DFT results

Q: What does vdW-DF give for Ta2Si (No. 140)?
A: The DOS near EF (about ±0.4 eV) is 0.599 states/eV per atom.